alpha-Al2O3, F incorporated on the O sublattice paired with F incorporated on the O sublattice, charge +1, spin 1/2, about C2 symmetry | DD-PBE0 on HSE06 geometries (remark: this charge is never the stable one) | integrated spin density summed over all Al sites 0.50 electrons | integrated spin density summed over all F sites 0.25 electrons | integrated spin density summed over all O sites 0.24 electrons
wurtzite AlN (space group P63mc), Si on Al's site next to a vacancy of N, charge -1, spin 1/2, about Cs symmetry | DD-PBE0 on HSE06 geometries | integrated spin density summed over all Al sites 0.64 electrons | integrated spin density summed over all N sites 0.28 electrons | integrated spin density summed over all Si sites 0.08 electrons
monoclinic Ga2O3, Al incorporated on the Ga sublattice paired with Fe incorporated on the Ga sublattice, charge +1, spin 2, on the Ga site with 6 O at a mean 2.00 Å and the Ga site with 6 O at a mean 2.00 Å, about C1 symmetry | r2SCAN on HSE06 geometries (remark: the ground state is unsure) | integrated spin density summed over all Al sites 0.00 electrons | integrated spin density summed over all Fe sites 3.45 electrons | integrated spin density summed over all Ga sites 0.04 electrons | integrated spin density summed over all O sites 0.51 electrons